Computed values

We ran LDA on a neutral Si monovacancy (next to 4 Si) in SiGe in P3m1 (32-atom cell) and found that its theoretical electronic gap between occupied and empty levels is 0.000 eV.

When a neutral S monovacancy in MoSSe in P-6m2 (24-atom cell, from the pure elements) is calculated with r2SCAN+rVV10 (remark: doubtful: it includes the strain energy of another functional's geometry), the defect formation energy is 3.54 eV.

We ran MS2 on hexagonal germanium dioxide and found that its theoretical minimum direct band gap is 3.666 eV. In the lab, it shows a band gap of 6.6 eV (hexagonal, quartz type).

We ran LDA on the (11-20) TiP-type zirconium monoarsenide surface (5.7 Å film) and found that its vacuum work function is 4.29 eV.

We ran PBEsol on a neutral S vacancy (next to 4 N, 2 S, 2 Se and 5 Ta) in Ta4N4SeS3 in I4mm (24-atom cell, from the pure elements) and found that its defect formation energy is 1.38 eV.

We ran PBEsol on SnSi3C2Ge2 in Pmm2 (under +3% of biaxial strain in the (001) plane (on the ordered crystal's own axes)) and found that its cell length a is 3.222 Å, its length of lattice vector b is 8.071 Å and its cell length c is 5.274 Å.

We ran rev-vdW-DF2 on the (001) PtSn4-type IrSn4 surface (12.6 Å film) and found that its vacuum work function is 4.37 eV.

When a neutral O monovacancy (site 3 of 6) in Hf3ZrO8 in Amm2 (24-atom cell, from the pure elements) is calculated with r²SCAN (remark: doubtful: it includes the strain energy of another functional's geometry), the defect formation energy is 6.37 eV.

We ran PBE0@PBE on silica in P21 and found that its theoretical bandgap is 8.28 eV. As measured, SiO2 (quartz, P3121) has a band gap of 9.0 eV (approximate).

We ran r²SCAN on P substituting for As (8-fold site) in Hf2SiAs3 in P-4m2 (1 in 12) and found that its mean density of states in a window of roughly ±0.4 eV centred on EF is 0.277 states/eV per atom.

We ran PBEsol on Ru2Rh in C2/m and found that its heat of formation is 0.00 eV atom⁻¹.

When a neutral S monovacancy (next to 4 Pb and 2 Sn) in PbSnS2 in P-1 (32-atom cell, from the pure elements) is calculated with LDA (remark: doubtful: it includes the strain energy of another functional's geometry), the defect formation energy is 2.40 eV.